## orthorhombic O2 Rb2 Sn1 [P2₁2₁2₁]
HSEsol results
net magnetic moment: 0.00 μB/atom

## rhombohedral Bi2 Ge1 Te4 [R3̄m]
rev-vdW-DF2 results
net magnetic moment: 0.00 μB/atom